Calculated properties

Y$_2$ScAu$_2$ in P4/mbm by PET-OMAD-S (machine-learned potential) => minimum optical phonon frequency ω$_{min}$ at the Γ point (imaginary modes negative) 45.52 cm^-1
Mg$_3$PtPd in Cmcm by PET-MAD-S 1.6 (machine-learned potential) => minimum optical phonon frequency ω$_{min}$ at the Γ point (imaginary modes negative) 51.87 cm^-1
In2TeS in Pmn21 by DFT (r2SCAN) (remark: doubtful: it relaxed to a cell whose proportions differ from the given one's by over 8%) => minimum optical phonon frequency ω$_{min}$ at the Γ point (imaginary modes negative) 33.80 cm^-1
TiIr2RhAl4 in R-3m by DFT-PBEsol (remark: not the ground state) => minimum optical phonon frequency ω$_{min}$ at the Γ point (imaginary modes negative) 81.87 cm^-1
CaAuBi$_2$ in I4/mmm by DFT (r2SCAN) => minimum optical phonon frequency ω$_{min}$ at the Γ point (imaginary modes negative) 21.65 cm^-1
ZrPt$_2$S$_2$Se$_4$ in Cm by rVV10 => minimum optical phonon frequency ω$_{min}$ at the Γ point (imaginary modes negative) 42.13 cm^-1
Ti$_4$Fe$_5$Al in P4/mmm by DFT-PBEsol => minimum optical phonon frequency ω$_{min}$ at the Γ point (imaginary modes negative) 78.30 cm^-1
Mn$_2$Co$_2$SiGe in P-6m2 by MACE-MPA-0 (machine-learned potential) => minimum optical phonon frequency ω$_{min}$ at the Γ point (imaginary modes negative) -65.70 cm^-1
Zr$_2$Ta$_3$Si$_4$ in P2$_1$/c by MACE-MPA-0 (machine-learned potential) => minimum optical phonon frequency ω$_{min}$ at the Γ point (imaginary modes negative) 95.57 cm^-1
ScFeSi in P4/nmm by PET-OMat-S (machine-learned potential) => minimum optical phonon frequency ω$_{min}$ at the Γ point (imaginary modes negative) 165.8 cm^-1
PdAuSn$_6$Sb$_2$ in C2 by DFT-PBEsol => minimum optical phonon frequency ω$_{min}$ at the Γ point (imaginary modes negative) 37.50 cm^-1
TaNb2Ge6 in C222 by DFT-PBEsol => minimum optical phonon frequency ω$_{min}$ at the Γ point (imaginary modes negative) 90.86 cm^-1